Within DFT (PBEsol), Co$_{3}$Pt$_{4}$Cu$_{5}$ in P3m1, #156 (on the lattice of Co3Ag4Cu5) is found to have a theoretical E$_{g}$ of 0.0 eV.